formula	symmetry	functional	result
rruffite (Ca2Cu(AsO4)2·2H2O)	-	r²SCAN	effective density of states in the valence band at 300 K 7e+20 cm^-3; VB1–VB2 splitting in the spin channel of the VBM 0.00 eV; absolute energy difference between the majority- and minority-spin VBMs 0.29 eV
breathing pyrochlore CuInCr4Se8	-	r²SCAN	effective density of states in the valence band at 300 K 1.9e+20 cm^-3; VB1–VB2 splitting in the spin channel of the VBM 0.00 eV; absolute energy difference between the majority- and minority-spin VBMs 0.06 eV
triclinic LiAg2MnCl6	P1, #1	r²SCAN+U	effective density of states in the valence band at 300 K 3.8e+20 cm^-3; VB1–VB2 splitting in the spin channel of the VBM 0.03 eV; absolute energy difference between the majority- and minority-spin VBMs 0.11 eV
trigonal BaHgNpBr6	P312, #149	r²SCAN+rVV10	effective density of states in the valence band at 300 K 2.1e+19 cm^-3; VB1–VB2 splitting in the spin channel of the VBM 1.03 eV; absolute energy difference between the majority- and minority-spin VBMs 0.09 eV
monoclinic Cs2UCl5F	Cm, #8	r²SCAN+U	effective density of states in the valence band at 300 K 8e+20 cm^-3; VB1–VB2 splitting in the spin channel of the VBM 0.09 eV; absolute energy difference between the majority- and minority-spin VBMs 1.81 eV
rhombohedral K6PaO6	R-3, #148	r²SCAN	effective density of states in the valence band at 300 K 1.7e+21 cm^-3; VB1–VB2 splitting in the spin channel of the VBM 0.00 eV; absolute energy difference between the majority- and minority-spin VBMs 0.25 eV
rhombohedral MgReF6	R-3, #148	r²SCAN	effective density of states in the valence band at 300 K 1.1e+21 cm^-3; VB1–VB2 splitting in the spin channel of the VBM 0.00 eV
BaCeNiS3	Cmcm	r²SCAN	effective density of states in the valence band at 300 K 5.1e+19 cm^-3; VB1–VB2 splitting in the spin channel of the VBM 0.02 eV; absolute energy difference between the majority- and minority-spin VBMs 0.34 eV
monoclinic KLi3Pa2S6	C2/m, #12	r²SCAN	effective density of states in the valence band at 300 K 1.1e+21 cm^-3; VB1–VB2 splitting in the spin channel of the VBM 0.01 eV; absolute energy difference between the majority- and minority-spin VBMs 1.93 eV
SrScPuO6	P-31c	r²SCAN	effective density of states in the valence band at 300 K 9.8e+19 cm^-3; VB1–VB2 splitting in the spin channel of the VBM 0.08 eV; absolute energy difference between the majority- and minority-spin VBMs 0.12 eV
monoclinic MgV4O8	Pm, #6	r²SCAN+U	effective density of states in the valence band at 300 K 1e+20 cm^-3; VB1–VB2 splitting in the spin channel of the VBM 0.33 eV; absolute energy difference between the majority- and minority-spin VBMs 2.39 eV
trigonal LiTlUBr6	P-31c, #163	r²SCAN+U	effective density of states in the valence band at 300 K 2.4e+19 cm^-3; VB1–VB2 splitting in the spin channel of the VBM 0.00 eV; absolute energy difference between the majority- and minority-spin VBMs 0.41 eV
trigonal BaNiCo2Cl8	P-3, #147	r²SCAN+U	effective density of states in the valence band at 300 K 6.7e+20 cm^-3; VB1–VB2 splitting in the spin channel of the VBM 0.00 eV; absolute energy difference between the majority- and minority-spin VBMs 0.17 eV
NaPuS2	R-3m	r²SCAN	effective density of states in the valence band at 300 K 1.4e+19 cm^-3; VB1–VB2 splitting in the spin channel of the VBM 0.56 eV; absolute energy difference between the majority- and minority-spin VBMs 2.16 eV
Sr3ZnIrO6	C2/c	r²SCAN	effective density of states in the valence band at 300 K 6.7e+19 cm^-3; VB1–VB2 splitting in the spin channel of the VBM 0.26 eV; absolute energy difference between the majority- and minority-spin VBMs 0.20 eV
monoclinic Na2UO3	C2/m, #12	r²SCAN+U	effective density of states in the valence band at 300 K 1.3e+21 cm^-3; VB1–VB2 splitting in the spin channel of the VBM 0.02 eV; absolute energy difference between the majority- and minority-spin VBMs 2.79 eV
rhombohedral cobalt(II) perchlorate (Co(ClO4)2)	R-3, #148	r²SCAN+rVV10	effective density of states in the valence band at 300 K 1.1e+21 cm^-3; VB1–VB2 splitting in the spin channel of the VBM 0.02 eV; absolute energy difference between the majority- and minority-spin VBMs 0.72 eV
monoclinic Y2Mn3Sb3O14	C2/m, #12	r²SCAN+U	effective density of states in the valence band at 300 K 9.2e+19 cm^-3; VB1–VB2 splitting in the spin channel of the VBM 0.30 eV; absolute energy difference between the majority- and minority-spin VBMs 0.46 eV
CuNiF6	R-3	r²SCAN+U	effective density of states in the valence band at 300 K 1.1e+21 cm^-3; VB1–VB2 splitting in the spin channel of the VBM 0.00 eV; absolute energy difference between the majority- and minority-spin VBMs 0.12 eV
cubic Cs2NaMoF6	Fm-3m, #225	r²SCAN+U	effective density of states in the valence band at 300 K 2.7e+21 cm^-3; VB1–VB2 splitting in the spin channel of the VBM 0.00 eV; absolute energy difference between the majority- and minority-spin VBMs 3.00 eV
triclinic LiCrV(PO4)2F2	P1, #1	r²SCAN+U	effective density of states in the valence band at 300 K 9.7e+19 cm^-3; VB1–VB2 splitting in the spin channel of the VBM 0.28 eV; absolute energy difference between the majority- and minority-spin VBMs 1.05 eV
CoPO4	Pca21	r²SCAN+U	effective density of states in the valence band at 300 K 1.6e+21 cm^-3; VB1–VB2 splitting in the spin channel of the VBM 0.00 eV; absolute energy difference between the majority- and minority-spin VBMs 0.02 eV
rhombohedral Mg2CdPuO6	R3, #146	r²SCAN	effective density of states in the valence band at 300 K 8.1e+20 cm^-3; VB1–VB2 splitting in the spin channel of the VBM 0.71 eV; absolute energy difference between the majority- and minority-spin VBMs 0.94 eV
monoclinic K2CaPu3O12	C2/m, #12	r²SCAN	effective density of states in the valence band at 300 K 1.2e+21 cm^-3; VB1–VB2 splitting in the spin channel of the VBM 0.29 eV; absolute energy difference between the majority- and minority-spin VBMs 0.52 eV